In2GaP2As [#8] was studied in PBEsol, where its bulk modulus equals 68 GPa.

MgZnPt3Si [#160] was studied in PET-OMAD-S (machine-learned potential), where its bulk modulus equals 168 GPa.

RbHI2 [I4/mcm] was studied in PBEsol, where its bulk modulus equals 10 GPa.

Within PET-OMAD-S (machine-learned potential), In5CP4 [#87] is found to have a bulk modulus of 82 GPa.

CsRbNbVN4 [#216] was studied in PBEsol, where its bulk modulus equals 106 GPa.

Within SevenNet-l3i5 (machine-learned potential), Fe5Co3PdNi [#99] is found to have a bulk modulus of 154 GPa.

Within PBEsol, Y2Ga2Se [#166] is found to have a bulk modulus of 80 GPa.

HfSi2O6 [#15] was studied in PBEsol, where its bulk modulus equals 98 GPa.

LiSr2RuO6 [#87] was studied in PBEsol (remark: doubtful), where its bulk modulus equals 97 GPa.

Within PET-OMat-S+D3(BJ) (machine-learned potential), HgIn2PbI3Cl [Cm] is found to have a bulk modulus of 18 GPa.

Ru9Ir7 [#156] was studied in PBEsol, where its bulk modulus equals 367 GPa.

Within MACE-MPA-0+D3(BJ) (machine-learned potential), MgSn3O4 [C2/m] is found to have a bulk modulus of 40 GPa.